First-principles data

| Formula | Space group | System | Functional | Remark | Formation energy [eV] |
|---|---|---|---|---|---|
| Th2Ni17 | P63/mmc | neutral Ni vacancy (14-fold site), 38-atom cell, Th-rich | GGA-PBEsol | - | 1.12 |
| magnesite (magnesium carbonate) | R$\bar{3}$c | neutral vacant magnesium site, 40-atom cell, from the pure elements | LAK | doubtful: it includes the strain energy of another functional's geometry | 10.30 |
| AuInO2 | R-3m | neutral O vacancy, 28-atom cell, from the pure elements | LDA | doubtful: it includes the strain energy of another functional's geometry | 3.19 |
| GaAlBAs3 | P3m1 | neutral Al-on-Ga antisite, 24-atom cell, from the pure elements | SevenNet-l3i5 (machine-learned potential) | - | -0.34 |